formula  system  method  remark  Al 2p core-electron binding energy (CEBE) from the Fermi level, with one-line calibration to experiment [eV]
Ti3AlC–monoclinic HfO2–Ti3AlC junction with all three layers (001)-oriented  Al atom (bonded to 1 F at 1.90 Å and 8 Ti at 2.65 to 3.16 Å; bonded to the added F; 4.1 Å into the electrode from the electrode's outer plane) at interstitial F (4.1 Å into the electrode from the electrode's outer plane) in a stack  PBEsol ΔSCF on r2SCAN geometries  atoms' shifts narrowly missed their lab check; one small model of the interface; the stack's own moments are left out  73.06